{"formula": "PtFeO2", "case": "(11-20) film, about 8 Å thick (on the ordered crystal's own axes), with Ni for the outermost Fe", "xc": "vdW-DF2", "density of states N(E) averaged over approximately EF ± 0.2 eV [states/eV per atom]": 0.825, "spin polarization ratio near the Fermi energy [%]": -39.01, "maximum site-projected spin moment [μB]": 1.246}
{"formula": "Ag2 As2 Ca1 Li2", "sg": "R-3m", "xc": "r²SCAN-L", "density of states N(E) averaged over approximately EF ± 0.2 eV [states/eV per atom]": 0.078}
{"formula": "SrLaPt2P2", "sg": "P-3m1", "case": "(11-20) surface, 8.3 Å film", "xc": "r2SCAN", "density of states N(E) averaged over approximately EF ± 0.2 eV [states/eV per atom]": 0.584}
{"formula": "(101)-oriented Au1 Cu1 In4 surface", "sg": "P4/mmm", "case": "3.7 Å slab", "xc": "EV93", "density of states N(E) averaged over approximately EF ± 0.2 eV [states/eV per atom]": 0.459}
{"formula": "Ag5 Ba1 Ga2", "sg": "Immm", "xc": "r2SCAN", "density of states N(E) averaged over approximately EF ± 0.2 eV [states/eV per atom]": 0.423}
{"formula": "Ti2TaAl3", "sg": "Cmmm", "xc": "r2SCAN", "density of states N(E) averaged over approximately EF ± 0.2 eV [states/eV per atom]": 0.596}
{"formula": "(100)-oriented Au2 Pd6 Zr1 surface", "sg": "C2/m", "case": "4.2 Å slab", "xc": "BLYP", "density of states N(E) averaged over approximately EF ± 0.2 eV [states/eV per atom]": 1.016}
{"formula": "Hf1 Se1 Ta1", "sg": "P4/nmm", "case": "sheet, 2 layers thick", "xc": "rVV10", "density of states N(E) averaged over approximately EF ± 0.2 eV [states/eV per atom]": 0.658}
{"formula": "(100)-oriented Au1 Ni1 Sn6 surface", "sg": "C2/m", "case": "9.4 Å slab", "xc": "optPBE-vdW", "density of states N(E) averaged over approximately EF ± 0.2 eV [states/eV per atom]": 0.406}
{"formula": "Al1 C2 S1 Ti4", "sg": "P-6m2", "xc": "HSE06", "density of states N(E) averaged over approximately EF ± 0.2 eV [states/eV per atom]": 0.194}
{"formula": "Sc3FeC4", "sg": "Immm", "case": "(100) surface, 5.0 Å film", "xc": "r²SCAN+rVV10", "density of states N(E) averaged over approximately EF ± 0.2 eV [states/eV per atom]": 0.467, "spin polarization ratio near the Fermi energy [%]": 10.35, "maximum site-projected spin moment [μB]": 2.306}
{"formula": "Ni1 Se4 Y5", "sg": "I4/m", "xc": "HSE06", "density of states N(E) averaged over approximately EF ± 0.2 eV [states/eV per atom]": 0.555}